Calculated properties

Formula & System & Method & Remark & Result \\
\hline
OH-terminated amorphous SiO$_2$ (4.1 OH nm⁻²) & reaction O-H* + Hf(NMe2)4 → O-Hf(NMe2)3* + HNMe2 (Hf(NMe2)4 = tetrakis(dimethylamido)hafnium) at a full inhibitor layer of dichlorodimethylsilane (bound by SiMe2Cl2 + H* → SiC2H6Cl* + HCl; 2.8 per nm²), less one molecule per cell,, 10 Pa gas pressure, 1.45 nm² cell & transition-state theory on ωB97M-V//r2SCAN+rVV10 & not checked against measurements; from a constrained structure, not a true saddle; one patch of a glass that a learned potential made; the slab has a lower form; with estimated vibrations & Arrhenius activation energy of the reaction from the adsorbed state at 250 °C 0.08 eV; log10(k/s⁻¹) from the adsorbed state at 250 °C 9.2; log10 of the back-reaction rate constant in s⁻¹ at 250 °C 0.6; log10 of the reaction probability at 250 °C -2.3 \\
a-Al$_2$O$_3$ (7.2 OH/nm²) after the reaction O-H* + Ru(EtCp)2 → O-Ru(EtCp)* + EtCpH & reaction Ru(EtCp)* + H2 → RuH(EtCp)* + H* (with that H on an atom that held the fragment), 10 Pa gas pressure, 1.11 nm² cell & transition-state theory on rev-vdW-DF2//r2SCAN+rVV10 & not checked against measurements; one patch of a glass that a learned potential made; the adsorbed molecule has a nearly broken bond; the slab has a lower form & Arrhenius activation energy of the reaction from the adsorbed state at 250 °C 0.72 eV; log10(k/s⁻¹) from the adsorbed state at 250 °C 6.1; log10 of the forward rate per site in s⁻¹ at 250 °C, ignoring the reverse reaction -3.9 \\
clean copper (111) surface & reaction [C6H13S]* + HfCp(NMe2)3 → NMe2* + [C6H13S]Hf(C5H5)(NMe2)2 (HfCp(NMe2)3 = (cyclopentadienyl)tris(dimethylamido)hafnium) at a full inhibitor layer of hexanethiol (bound by HexSH → C6H13S* + ½ H2; 6.1 per nm²), 10 Pa gas pressure, 1.48 nm² cell & transition-state theory on rev-vdW-DF2//r2SCAN+rVV10 & not checked against measurements; a structure isn't fully relaxed; a surface atom is drawn up, over an unknown barrier; from a constrained structure, not a true saddle; with estimated vibrations & Arrhenius activation energy of the reaction from the adsorbed state at 250 °C 3.34 eV; log10(k/s⁻¹) from the adsorbed state at 250 °C -19.5; log10 of the reaction probability at 250 °C -35.6 \\
non-crystalline Si$_3$N$_4$ with 4.3 surface NH$_2$ and 4.3 surface NH per square nanometer & reaction BuCCH → C6H9* + H* (by C-H scission, opening one of the surface's Si-N bonds; BuCCH = 1-hexyne), 10 Pa gas pressure, 1.16 nm² cell & transition-state theory on HSE06-D3(BJ)//r2SCAN+rVV10 & r2SCAN+rVV10 missed its lab check on sticking probabilities; its edge-sharing tetrahedra may be unusually reactive; one patch of a glass that a learned potential made; the slab has a lower form & Arrhenius activation energy of the reaction from the adsorbed state at 250 °C 1.56 eV; log10(k/s⁻¹) from the adsorbed state at 250 °C -3.0; log10 of the back-reaction rate constant in s⁻¹ at 250 °C 0.7; log10 of the forward rate per site in s⁻¹ at 250 °C, ignoring the reverse reaction -8.4 \\
clean tungsten (110) surface & reaction MoCl5 → MoCl4* + Cl* at a full inhibitor layer of (dimethylamino)trimethylsilane (bound by SiMe3(NMe2) → SiC5H14N* + ½ H2; 2.0 per nm²), 10 Pa gas pressure, 1.48 nm² cell & transition-state theory on rev-vdW-DF2//r2SCAN+rVV10 & not checked against measurements; from a constrained structure, not a true saddle; its electronic state is in doubt; the inhibitors move aside, over an unknown barrier; with estimated vibrations & Arrhenius activation energy of the reaction from the adsorbed state at 400 °C 0.24 eV; log10(k/s⁻¹) from the adsorbed state at 400 °C 11.4; log10 of the forward rate per site in s⁻¹ at 400 °C, ignoring the reverse reaction 4.1 \\
clean ruthenium (0001) surface & reaction Ru(EtCp)2 → C14H17Ru* + H* (by C-H scission; Ru(EtCp)2 = bis(ethylcyclopentadienyl)ruthenium) at a full inhibitor layer of benzenethiol (bound by PhSH → C6H5* + S* + ½ H2; 1.9 per nm²), less one molecule per cell,, 10 Pa gas pressure, 1.57 nm² cell & transition-state theory on optB88-vdW//r2SCAN+rVV10 & not checked against measurements; an unconfirmed saddle; the inhibitors move aside, over an unknown barrier; with estimated vibrations & Arrhenius activation energy of the reaction from the adsorbed state at 250 °C 1.14 eV; log10(k/s⁻¹) from the adsorbed state at 250 °C 2.1; log10 of the reaction probability at 250 °C -0.1 \\
bare TiN(100) & reaction BuCHCH2 → C6H11* + H* (by C-H scission, on the surface's metal atoms; BuCHCH2 = 1-hexene), 1.16 nm² cell, gas at 10 Pa & transition-state theory on optB88-vdW//r2SCAN+rVV10 & r2SCAN+rVV10 missed its lab check on sticking probabilities; crowded by its periodic images & Arrhenius activation energy of the reaction from the adsorbed state at 250 °C 1.19 eV; log10(k/s⁻¹) from the adsorbed state at 250 °C 1.3 \\
OH-terminated amorphous HfO$_2$ (6.7 OH nm⁻²) & reaction O-H* + Hf(NMe2)4 → O-Hf(NMe2)3* + HNMe2 (Hf(NMe2)4 = tetrakis(dimethylamido)hafnium) at a full inhibitor layer of pyrrole (bound by pyrrole + OH* → C4H4N* + H2O; 3.3 per nm²), less one molecule per cell,, 10 Pa gas pressure, 1.19 nm² cell & transition-state theory on HSE06-D3(BJ)//r2SCAN+rVV10 & not checked against measurements; from a constrained structure, not a true saddle; one patch of a glass that a learned potential made; the top may be a constrained point on the way into the layer; with estimated vibrations & Arrhenius activation energy of the reaction from the adsorbed state at 250 °C 0.41 eV; log10(k/s⁻¹) from the adsorbed state at 250 °C 3.6; log10 of the back-reaction rate constant in s⁻¹ at 250 °C -0.4; log10 of the reaction probability at 250 °C -3.0 \\